## bare Ge(100), with buckled dimers (p(2×2)), surface Ge atom (bonded to 3 Ge, and to C of the adsorbate; 0.4 Å below the adsorbate-free surface's top heavy atom; one of 2 alike) beside the adsorbed product of the step InMe2* → InMe* + Me* (earlier: InMe3 dissociates at its bond to Me), coverage 0.78 per nm²
r²SCAN on r²SCAN+rVV10 geometries results
remark: the product may have lower forms
ground-state q_Bader(Ge): 0.39 e
Bader charge on Ge in the core-hole state, including the charge of the hole: 0.07 e
CLS_max − CLS_min for Ge 3d5/2 over like atoms (initial state): 0.16 eV